We ran RPBE on Al3PAs2 (space group P3m1) and found that its lowest optical phonon at the zone centre (negative if imaginary) is 69.81 cm⁻¹.
When hafnium tetraiodide (space group P2/c) is calculated with PBE+D3(BJ), the lowest optical phonon at the zone centre (negative if imaginary) is 25.90 cm⁻¹.
When YSc2InN4 (space group I4/mmm) (+6.75% shear strain between [110] and [001]) is calculated with PET-MAD-S 1.6+D3(BJ) (machine-learned potential), the lowest optical phonon at the zone centre (negative if imaginary) is 154.2 cm⁻¹.
When niobium arsenide (space group I41md) (+3.6% uniaxial strain along [001]) is calculated with SevenNet-l3i5 (machine-learned potential), the lowest optical phonon at the zone centre (negative if imaginary) is 125.3 cm⁻¹.